DFT results

| Compound | System | Method | Remark | log10[uptake rate on W(110) / uptake rate on Si₃N₄] at 150 °C |
|---|---|---|---|---|
| pristine W(110) compared with an amorphous Si₃N₄ surface carrying 4.3 NH₂ and 4.3 NH groups per nm² | initial uptake of Mo(CO)6 after the inhibitor 1,2,4-triazole (100 Pa; a full layer wherever it stays), precursor at 10 Pa | transition-state theory on r2SCAN+rVV10 (no better than guessing on published processes) | this method missed its lab check on sticking probabilities; first steps on ideal surfaces, not a film's selectivity; one patch of a glass that a learned potential made; the slab has a lower form; this approach missed its lab check on selectivity; uptake on W(110) may be too high | 11.8 |